Task: estimate the MEAM (force field) result for rock-salt NbC in Fm-3m (at 2.5 GPa) (remark: without LO-TO splitting).
Answer: top zone-centre optical mode 532 cm⁻¹
In the lab, NbC (Fm-3m) at ambient pressure shows a zone-centre TO phonon of 17 THz (zone-centre optical mode, TO and LO not distinguished).

Q: What does PET-OMAD-S (machine-learned potential) give for MgCdSe₂ (magnesium cadmium selenide) in R3m, #160 (remark: without LO-TO splitting)?
A: The top zone-centre optical mode is 272 cm⁻¹.

Task: estimate the PBEsol result for CsZnPS₄ in I4̄, #82 (remark: without LO-TO splitting).
Answer: top zone-centre optical mode 500 cm⁻¹

Task: estimate the PBEsol result for antifluorite K₂S (remark: without LO-TO splitting).
Answer: top zone-centre optical mode 166 cm⁻¹